Computed values

Calculations on Ca3Hf2Ge (space group P2_1/m) with r2SCAN (remark: the magnetic order is undecided) yield an absolute spin polarisation at the Fermi level of 13 %.

With r2SCAN+rVV10, we obtain for BiNbSe4 (space group P3) (remark: the magnetic order is undecided) an absolute spin polarisation at the Fermi level of 62 %.

Calculations on GeNbO (space group P-421m) with r2SCAN (remark: the magnetic order is undecided) yield an absolute spin polarisation at the Fermi level of 27 % and an energy of the lowest non-ferromagnetic order relative to the ferromagnetic state of 1 meV per magnetic atom.

Calculations on YZn2MoO6 (space group Pca2_1) with r2SCAN (remark: the magnetic order is undecided) yield an absolute spin polarisation at the Fermi level of 89 %.

Calculations on LaCoHf2N4 (space group Cmcm) with r2SCAN (remark: the magnetic order is undecided) yield an absolute spin polarisation at the Fermi level of 80 %.

Calculations on CoTiMoS6 (space group Pm) with r2SCAN+rVV10 yield an absolute spin polarisation at the Fermi level of 55 %.

Calculations on Fe2CuGe (space group P4/mmm) with r2SCAN (remark: the magnetic order is undecided) yield an absolute spin polarisation at the Fermi level of 3 %.

Calculations on CoAgAs (space group P2_1/c) with r2SCAN+rVV10 yield an absolute spin polarisation at the Fermi level of 31 %.